Simulation summary

| crystal | symmetry | theory | result |
|---|---|---|---|
| CuBiBaSe3 | P21/m | r2SCAN + SOC | energy separation of the spin-split valence bands 0.00 meV; valence-band spin-splitting coefficient α 0.00 eV Å; conduction-band spin splitting Δc 0.00 meV; spin-splitting coefficient αCB 0.00 eV Å |
| ZnRb6Cl8 | R-3 | r2SCAN + SOC | energy separation of the spin-split valence bands 0.00 meV; valence-band spin-splitting coefficient α 0.00 eV Å; conduction-band spin splitting Δc 0.00 meV; spin-splitting coefficient αCB 0.00 eV Å |
| ScYCF2 | P3m1 | r2SCAN + SOC | energy separation of the spin-split valence bands 0.00 meV; conduction-band spin splitting Δc 0.00 meV |
| VAgF6 | R-3 | r2SCAN + SOC | energy separation of the spin-split valence bands 0.00 meV; valence-band spin-splitting coefficient α 0.00 eV Å; conduction-band spin splitting Δc 0.00 meV; spin-splitting coefficient αCB 0.00 eV Å |
| Co2O3 | R-3 | r2SCAN + SOC | energy separation of the spin-split valence bands 0.00 meV; valence-band spin-splitting coefficient α 0.00 eV Å; conduction-band spin splitting Δc 0.00 meV; spin-splitting coefficient αCB 0.00 eV Å |
| TaAgO3 | R-3c | r2SCAN + SOC | energy separation of the spin-split valence bands 0.00 meV; valence-band spin-splitting coefficient α 0.00 eV Å; conduction-band spin splitting Δc 0.00 meV; spin-splitting coefficient αCB 0.00 eV Å |
| PbSnBr4 | P2/m | r2SCAN + SOC | energy separation of the spin-split valence bands 0.00 meV; valence-band spin-splitting coefficient α 0.00 eV Å; conduction-band spin splitting Δc 0.00 meV; spin-splitting coefficient αCB 0.00 eV Å |
| SrCs6Cl8 | R-3 | r2SCAN + SOC | energy separation of the spin-split valence bands 0.00 meV; valence-band spin-splitting coefficient α 0.00 eV Å; conduction-band spin splitting Δc 0.00 meV; spin-splitting coefficient αCB 0.00 eV Å |
| B2H6Br2 | P-1 | r2SCAN + SOC | energy separation of the spin-split valence bands 0.00 meV; valence-band spin-splitting coefficient α 0.00 eV Å; conduction-band spin splitting Δc 0.00 meV; spin-splitting coefficient αCB 0.00 eV Å |
| KHgSbS3 | C2/c | r2SCAN + SOC | energy separation of the spin-split valence bands 0.00 meV; valence-band spin-splitting coefficient α 0.00 eV Å; conduction-band spin splitting Δc 0.00 meV; spin-splitting coefficient αCB 0.00 eV Å |
| Ir2S3 | R-3c | r2SCAN + SOC | energy separation of the spin-split valence bands 0.00 meV; valence-band spin-splitting coefficient α 0.00 eV Å; conduction-band spin splitting Δc 0.00 meV; spin-splitting coefficient αCB 0.00 eV Å |
| C18H30N12NiO8S6 | P-1 | r2SCAN + SOC | energy separation of the spin-split valence bands 0.00 meV; valence-band spin-splitting coefficient α 0.00 eV Å; conduction-band spin splitting Δc 0.00 meV; spin-splitting coefficient αCB 0.00 eV Å |